Simulation summary

Al$_{4}$InZn$_{3}$Ca$_{2}$ [P$\bar{4}$m2, #115] was studied in r2SCAN, where its mean Bader effective charge Q$_{B}$ of Ca equals 1.38 e, its mean Bader effective charge Q$_{B}$ of Zn equals -1.36 e, its mean Bader effective charge Q$_{B}$ of In equals -0.93 e and its mean Bader effective charge Q$_{B}$ of Al equals 0.56 e.
In11Sn [P6/mmm] was studied in r2SCAN, where its mean Bader effective charge Q$_{B}$ of In equals 0.01 e and its mean Bader effective charge Q$_{B}$ of Sn equals -0.10 e.